DFT results

ordered Hf0.5Zr0.5O2 (Pc), hydrogen–yttrium defect pair (H_i–Y_Hf), polar orthorhombic phase, Hf and Zr in alternate (001) planes, charge +1, spin 1/2, about C1 symmetry, nucleus: Hf with 7 O at 2.07 to 2.16 Å and 1 H at 2.42 Å, 3.22 Å from the atom with the most spin by HSE06 hybrid DFT (remark: the isotropic part lacks core polarization) => principal ¹⁷⁷Hf hyperfine value (smallest in size) -5.17 MHz, principal ¹⁷⁷Hf hyperfine value (middle in size) -5.32 MHz, principal ¹⁷⁷Hf hyperfine value (largest in size) -5.75 MHz
monoclinic HfO2 (P21/c), strontium–tin defect pair (Sr_Hf–Sn_Hf), charge -1, spin 1/2, about C1 symmetry, nucleus: Hf with 7 O at 1.98 to 2.33 Å, 2.19 Å from the atom with the most spin by HSE06 hybrid DFT (remark: this charge is never the stable one; the isotropic part lacks core polarization) => principal ¹⁷⁷Hf hyperfine value (smallest in size) -21.8 MHz, principal ¹⁷⁷Hf hyperfine value (middle in size) -23.1 MHz, principal ¹⁷⁷Hf hyperfine value (largest in size) -24.9 MHz